Computed values

Task: estimate the HLE16 result for tetragonal VGeO4 (I-4, #82).
Answer: largest local spin magnetic moment μ_spin 1.223 μB

Q: What does mBEEF give for Te on the Al site (Te(Al)) in chalcopyrite copper aluminum sulfide (1/8 substitution)?
A: The largest local spin magnetic moment μ_spin is 0.231 μB.

Q: What does GGA-PBEsol give for a (11-20)-oriented surface of hexagonal Ru5Rh (P-6m2, #187) (t_film = 5.4 Å)?
A: The electronic DOS in a window of about ±0.2 eV centered on the Fermi energy is 1.469 states/eV per atom.

Q: What does AM05 give for a (11-20)-oriented surface of trigonal CsMnBiCl6 (P312, #149) (t_film = 10.2 Å) (remark: doubtful: it includes the strain energy of another functional's geometry)?
A: The surface energy per unit area is 0.2 J/m2.

Q: What does HSE give for the (001) surface of tetragonal YC2 (I4/mmm) (12.3 Å film)?
A: The electronic DOS in a window of about ±0.2 eV centered on the Fermi energy is 0.246 states/eV per atom.

Q: What does CAM-B3LYP give for As on the Te site (As(Te)) (site 6 of 7) in trigonal Mo3VSeTe7 (P3m1, #156) (1/21 substitution) (remark: doubtful: the moment doesn't fit the electron count, so bands are partly filled on this k-mesh)?
A: The computed widest DOS gap near the Fermi level EF is 0.369 eV, the computed E_LUMO − E_HOMO is 0.000 eV, the net μ_spin per cell is 3.5 μB and the largest local spin magnetic moment μ_spin is 1.606 μB.

Task: estimate the r²SCAN result for Sc on the Zr site (Sc(Zr)) in rhombohedral Zr2FeAl3 (R-3m, #166) (1/8 substitution) (remark: doubtful).
Answer: net μ_spin per cell 6.511 μB

Q: What does HSE give for a (11-20)-oriented surface of rhombohedral MgCd2Zn2Se5 (R3m, #160) (t_film = 8.3 Å)?
A: The conduction band minimum below the vacuum level is 3.7 eV.